DFT results

With DD-PBE0 on HSE06 geometries, we obtain for the W-vacancy pair (W(Hf)–V(Hf)) in ordered Hf0.5Zr0.5O2 [Pc, No. 7] (polar orthorhombic phase, Hf and Zr in alternate (001) planes, charge -1, spin 1/2, about C1 symmetry, nucleus: Zr with 7 O at 2.01 to 2.28 Å, 2.15 Å from the atom with the most spin) (remark: this charge is never the stable one; the isotropic part is numerically unsure by about 3 MHz; the isotropic part lacks core polarization) an isotropic ⁹¹Zr HFCC of 11.4 MHz.